Simulation summary

Formula, System, Functional, Remark, Principal ⁶⁹Ga hyperfine value (smallest in size) [MHz], Principal ⁶⁹Ga hyperfine value (middle in size) [MHz], Principal ⁶⁹Ga hyperfine value (largest in size) [MHz]
gallium mononitride, "complex of substitutional B on the Ga site and substitutional Mn on the Ga site (B_Ga–Mn_Ga), charge 0, spin 2, about C1 symmetry, nucleus: Ga with 4 N at 1.93 to 1.96 Å, 3.28 Å from the atom with the most spin", DFT-HSE06, the isotropic part lacks core polarization, 12.5, 13.1, 15.7
gallium monoarsenide, "complex of a Ga antisite on the As site and substitutional Te on the As site (Ga_As–Te_As), charge 0, spin 1/2, about Cs symmetry, nucleus: Ga with 4 Ga at 2.38 to 2.56 Å, part of the defect and with the most spin", DFT-HSE06, the isotropic part lacks core polarization, 102, -125, -128
beta-gallium sesquioxide, "complex of substitutional C on the O site and substitutional Ca on the Ga site (C_O–Ca_Ga), charge 0, spin 1/2, on the O site with 3 Ga at a mean 1.91 Å and the Ga site with 6 O at a mean 2.00 Å, about C1 symmetry, nucleus: Ga with 6 O at 1.90 to 2.08 Å, 4.45 Å from the atom with the most spin", DFT-HSE06, the isotropic part lacks core polarization, 19.3, 19.4, 23.3